- the gas-phase dissociative electron attachment e⁻ + InCl2(hmds) → InCl(hmds)⁻ + Cl, hmds: bis(trimethylsilyl)amido: PBE0-D3(BJ)//ωB97X-D3(BJ) (remark: not checked against measurements) Eth (thermochemical, 0 K) 0.97 eV
- gas-phase dissociative ionization e⁻ + Hf(NHtBu)(OMe)3 → Hf(NHtBu)(OMe)2 + OCH3⁺ (rearranged) + 2 e⁻: r2SCAN-D4//ωB97X-D3(BJ) (remark: not checked against measurements) Eth (thermochemical, 0 K) 12.32 eV
- gas-phase dissociative ionization e⁻ + MgCl(OtBu) → MgCl⁺ + OtBu + 2 e⁻: CCSD(T)//ωB97X-D3(BJ) (remark: not checked against measurements) Eth (thermochemical, 0 K) 11.99 eV
- the gas-phase ion-pair formation e⁻ + Co(CO)(NO)(CNMe) → Co(NO)(CNMe)⁻ + CO⁺ + e⁻, CNMe: methyl isocyanide: CCSD(T)//ωB97X-D3(BJ) (remark: not checked against measurements; some of this molecule's thresholds have a large triples correction) Eth (thermochemical, 0 K) 14.64 eV
- the gas-phase dissociative ionization e⁻ + Cu(NMe2)2 → Cu(NMe2) + NMe2⁺ (rearranged) + 2 e⁻: B2GP-PLYP-D3(BJ)//ωB97X-D3(BJ) (remark: not checked against measurements) Eth (thermochemical, 0 K) 7.61 eV
- gas-phase dissociative ionization e⁻ + PMe2(NEtMe) → PMe2 + NEtMe⁺ (rearranged) + 2 e⁻: r2SCAN-D4//ωB97X-D3(BJ) (remark: not checked against measurements) Eth (thermochemical, 0 K) 7.95 eV
- gas-phase ion-pair formation e⁻ + Bi(NMe2)3 → Bi(NMe2)2⁻ + NMe2⁺ (rearranged) + e⁻: r2SCAN-D4//ωB97X-D3(BJ) (remark: not checked against measurements) Eth (thermochemical, 0 K) 6.52 eV
- gas-phase dissociative electron attachment e⁻ + BMe2(CH2Ph) → BMe2 + CH2Ph⁻: r2SCAN-D4//ωB97X-D3(BJ) (remark: not checked against measurements) Eth (thermochemical, 0 K) 2.73 eV
- gas-phase dissociative electron attachment e⁻ + S(NHMe)(NEtMe) → S(NEtMe)⁻ + NHMe: ωB97M-V//ωB97X-D3(BJ) (remark: not checked against measurements) Eth (thermochemical, 0 K) 1.05 eV
- the gas-phase dissociative electron attachment e⁻ + VCpF → VF⁻ + Cp: ωB97M-V//ωB97X-D3(BJ) (remark: not checked against measurements) Eth (thermochemical, 0 K) 3.62 eV
- gas-phase dissociative ionization e⁻ + NbCl5(PMe3) → NbCl5 + PMe3⁺ + 2 e⁻: B2GP-PLYP-D3(BJ)//ωB97X-D3(BJ) (remark: not checked against measurements) Eth (thermochemical, 0 K) 9.17 eV
- gas-phase dissociative electron attachment e⁻ + Hdmamp → CH3C(CH2)(CH3)OH⁻ + NMe2, parent molecule: 1-dimethylamino-2-methyl-2-propanol: CCSD(T)//ωB97X-D3(BJ) (remark: not checked against measurements) Eth (thermochemical, 0 K) 2.75 eV